Computed values

α-cristobalite SiO2(101) with 4.9 single silanols per nm², band of the Hf-Cl stretch of Cl bonded to Hf (2 modes per cell) at the reacting site after the step O-HfCl3* + H2O2 → O-HfCl2(OOH)* + HCl (earlier: HfCl4 binds at O-H and loses Cl as HCl), 1.6 nm² cell by r2SCAN+rVV10 (remark: not checked against measurements; the product may have lower forms; less sure, as it couples to atoms that were held) => IR intensity per cell with the field normal to the surface 41 km/mol